Simulation summary

* Ni11NbO8(BO3)4 (C2/c): r2SCAN+U (remark: the magnetic order is undecided) largest atomic moment 1.70 μB, magnetisation 0.03 T, lead of parallel spins over the best other order -4 meV per magnetic atom
* Sc2Mo (I4/mmm): r2SCAN meta-GGA largest atomic moment 0.65 μB, magnetisation 0.00 T, size of the spin polarisation at Fermi level 0.00 %, lead of parallel spins over the best other order -20.2 meV per magnetic atom
* CsCl-type TbBi: r2SCAN+rVV10 (remark: 4f moments left out; the magnetic order is undecided) largest atomic moment 0.06 μB, magnetisation 0.02 T, size of the spin polarisation at Fermi level 29 %, lead of parallel spins over the best other order 1 meV per magnetic atom [observed: TbBi (Fm-3m): ordered moment 7.9 μB (for Tb, 4.2 K)]
* TiCuIn (Cmcm): r2SCAN meta-GGA (remark: the magnetic order is undecided) largest atomic moment 0.55 μB, magnetisation 0.00 T, size of the spin polarisation at Fermi level 0.00 %, lead of parallel spins over the best other order -3 meV per magnetic atom
* CdMn₂Cl₆ (P3̄1m): r2SCAN+U+rVV10 (remark: the magnetic order is undecided) largest atomic moment 4.51 μB, magnetisation 0.00 T, lead of parallel spins over the best other order 0.0 meV per magnetic atom
* Fe₂PdAl₂B₂ (Cmmm): r2SCAN meta-GGA largest atomic moment 1.65 μB, magnetisation 0.00 T, size of the spin polarisation at Fermi level 0.00 %, lead of parallel spins over the best other order -21 meV per magnetic atom
* Y₃Cu₂ (P4/mbm): r2SCAN+rVV10 (remark: the magnetic order is undecided) largest atomic moment 0.09 μB, magnetisation 0.06 T, size of the spin polarisation at Fermi level 2 %, lead of parallel spins over the best other order 1 meV per magnetic atom
* EuTm₂O₄ (Pnma): r2SCAN meta-GGA (remark: 4f moments left out; the magnetic order is undecided) largest atomic moment 6.73 μB, magnetisation 0.00 T, lead of parallel spins over the best other order 0.0 meV per magnetic atom
* Y3U2Ru4 (C2/m): r2SCAN meta-GGA largest atomic moment 1.04 μB, magnetisation 0.00 T, size of the spin polarisation at Fermi level 0.00 %, lead of parallel spins over the best other order -10 meV per magnetic atom
* Sc6ReO12 (R-3): r2SCAN meta-GGA (remark: the magnetic order is undecided) largest atomic moment 0.45 μB, magnetisation 0.05 T, lead of parallel spins over the best other order 0.0 meV per magnetic atom
* V2O3F3 (P1): r2SCAN+U largest atomic moment 0.67 μB, magnetisation 0.00 T, lead of parallel spins over the best other order -5 meV per magnetic atom
* Na₄Ni₃Sb₂O₁₀ (C2/m): r2SCAN+U largest atomic moment 1.69 μB, magnetisation 0.00 T, lead of parallel spins over the best other order -2 meV per magnetic atom